zinc blende gallium arsenide, complex formed by substitutional N on the As site and a Ga monovacancy, charge -3, C3v symmetry by r2SCAN -> mean distance from N to 3 Ga neighbours (for the defect's N, 64-site cell, one k-point) 1.927 Å, net spin moment 0 μB